Compound & Case & Functional & Hirshfeld charge q(Ti) [e] & Hirshfeld charge on the germyl ligand [e] & Minimum Hirshfeld fragment charge q(NMe₂) of one dimethylamido ligand [e] & Most positive Hirshfeld fragment charge of a dimethylamido (NMe2) ligand [e] & Hirshfeld ρ$_{s}$(Ti) & Hirshfeld spin population on the germyl ligand \\
\hline
gaseous Ti(GeH3)(NMe2)3⁻ & doublet, anion of: tris(dimethylamido)(germyl)titanium & ωB97X-D3(BJ) & 0.35 & -0.43 & -0.32 & -0.28 & 0.89 & 0.03 \\